First-principles data

Calculations on Ca4SSe3 (P4/mmm) with HSE06 yield a calculated min. direct gap of 3.075 eV. With r2SCAN, we obtain for Au2Mg3 (R-3m) (lattice parameters set to Au2Ag3 values) a minimum optical phonon frequency ω_min at the Γ point (imaginary modes negative) of 27.21 cm⁻¹. With PBEsol, we obtain for ScPd6Sb (P4/mmm) a formation energy from the elements of -0.6 eV/atom. With r2SCAN, we obtain for SnSi2Ge3 (P3m1) ((0001) biaxial strain, ε = -0.5%) a density of states within about 0.2 eV of the Fermi energy of 0.032 states/eV per atom, an energy relative to the unstrained structure of 0.719 meV per atom and a mean biaxial stress (tension positive) of -0.858 GPa. Calculations on WRuAg2 (I-4m2) with revTPSS (remark: doubtful: it includes the strain energy of another functional's geometry) yield a formation energy from the elements of 0.6 eV/atom. With HSE06, we obtain for MgZn4S5 (I-4) a calculated VBM–CBM gap of 3.6 eV. With PET-OMAD-S (machine-learned potential), we obtain for Ge7S3Se4 (R3m) a minimum optical phonon frequency ω_min at the Γ point (imaginary modes negative) of 35.16 cm⁻¹, an average lattice thermal conductivity at 300 K of 1.842 W/mK, a basal-plane (⊥ c) lattice thermal conductivity at T = 300 K of 2.052 W/mK, a c-axis lattice thermal conductivity at 300 K of 1.422 W/mK and an isotopically pure lattice thermal conductivity κ_pure at 300 K, averaged over x, y and z of 1.856 W/mK. With r2SCAN+D3(BJ), we obtain for ZrSn2S2Se4 (C2/m) (remark: doubtful) a harmonic average of the effective mass of holes over crystal directions of 0.391 m_0. Calculations on YCo3B2 (P6/mmm) (external pressure of 10 GPa) with TM yield a density of states within about 0.2 eV of the Fermi energy of 0.517 states/eV per atom. With PBEsol, we obtain for LiRhSe2 (P-3m1) (remark: doubtful) an electron effective mass m* of 0.25 m_0. With TPSS, we obtain for CdYAsSe (R3m) a calculated min. direct gap of 1.587 eV. With r2SCAN, we obtain for FrK4Br5 (Immm) ([010] axis strained uniaxially by +3.6%) a lattice constant a of 4.739 Å, a lattice constant b of 7.145 Å, a c-axis lattice parameter of 24.05 Å, a D_calc of 3.177 g/cm³, an average nearest-neighbour interatomic distance of 3.315 Å and a smallest first-neighbour distance of francium of 3.572 Å. With PBEsol, we obtain for AgNi2InSb (P3m1) a resistivity–mean free path product in the basal plane of 11.74 10⁻¹⁶ Ω m², a ρ0λ along c of 24.43 10⁻¹⁶ Ω m², a Poisson's ratio (Voigt–Reuss–Hill average) of 0.323, a vL (polycrystal) of 4.516 km/s, a transverse sound velocity vt of the polycrystalline aggregate of 2.310 km/s and a ΘD (elastic) of 301.6 K. With optB88-vdW, we obtain for WVGe2Si2 (Cm) a calculated VBM–CBM gap of 0.0 eV. Calculations on ScAgZnAl (F-43m) with PBEsol yield a minimum optical phonon frequency ω_min at the Γ point (imaginary modes negative) of 121.7 cm⁻¹. Calculations on Pd6Te3Se (R3) with r2SCAN yield a density of states within about 0.2 eV of the Fermi energy of 0.323 states/eV per atom. With r2SCAN, we obtain for AgCu2I4 (I-4) a formation energy from the elements of -0.4 eV/atom. Calculations on W2B (I4/mcm) ((110) biaxial strain, ε = +0.75%) with r2SCAN yield a density of states within about 0.2 eV of the Fermi energy of 0.528 states/eV per atom, an energy relative to the unstrained structure of 2.589 meV per atom and a mean biaxial stress (tension positive) of 4.604 GPa. With HSE06, we obtain for CoGeN2 (P63/mmc) a mean atomic volume of 10 Å³ per atom. Calculations on RuCo3 (R-3m) with HISS yield a mean atomic volume of 12 Å³ per atom. With LDA, we obtain for V2In (I4/mmm) ((001) biaxial strain, ε = -1%) a density of states within about 0.2 eV of the Fermi energy of 0.680 states/eV per atom, a mean Fermi velocity ⟨vF⟩ of 3.564 10⁵ m/s, an energy relative to the unstrained structure of 2.948 meV per atom and a mean biaxial stress (tension positive) of -3.088 GPa. Calculations on BaAuCu (P-6m2) with vdW-DF2 yield a mean atomic volume of 30 Å³ per atom. With PBEsol, we obtain for Be3MgS3Se (P3m1) a calculated min. direct gap of 3.299 eV. Calculations on Heusler Co2MnGa ((111) biaxial strain, ε = +1%) with TPSS yield a density of states within about 0.2 eV of the Fermi energy of 0.591 states/eV per atom, a mean Fermi velocity ⟨vF⟩ of 1.964 10⁵ m/s, an electron spin polarization in an energy window around EF of 64.81 % and a largest atomic spin magnetic moment of 2.707 Bohr magnetons. In the lab, unstrained Co2MnGa (L21, Fm-3m) shows an ordered moment of 3 μB (for Mn). Calculations on GaAlBSb3 (Imm2) with LDA (remark: without LO-TO splitting) yield a highest phonon wavenumber at q = 0 (without LO–TO splitting) of 517 cm⁻¹. With MACE-MPA-0 (machine-learned potential), we obtain for Ba3SiO5 (I4/mcm) a formation energy from the elements of -3.0 eV/atom. With PET-OMAD-S (machine-learned potential), we obtain for Sc6Ga2C (Fm-3m) a bulk modulus of 74 GPa. With LDA, we obtain for Au8SnSi (P-42m) a mean atomic volume of 19 Å³ per atom. Calculations on ZrTi3Pd2 (Amm2) with TM yield a density of states within about 0.4 eV of the Fermi energy of 0.778 states/eV per atom and a ΔH_mix relative to Zr2Pd (I4/mmm) and Ti2Pd (I4/mmm) of 28.01 meV per atom. With HSE06, we obtain for Mo2WAl (Fm-3m) a formation energy from the elements of 0.0 eV/atom. With HSE06, we obtain for delafossite AgInO2 (R-3m) (uniaxial ε_[1-100] = +2.4%, ε⊥ = 0) a calculated VBM–CBM gap of 1.6 eV. Experiment gives unstrained AgInO2 (α, delafossite, R-3m) a band gap of 1.9 eV. Calculations on MoPt (P4/mmm) with r2SCAN yield a density of states within about 0.2 eV of the Fermi energy of 0.795 states/eV per atom, a mean Fermi velocity ⟨vF⟩ of 4.741 10⁵ m/s, a direction-averaged Drude plasma frequency of 6.723 eV, an unscreened plasma energy in the basal plane of 7.116 eV, an unscreened plasma frequency along c of 5.858 eV and a direction-averaged ρλ of 6.980 10⁻¹⁶ Ω m².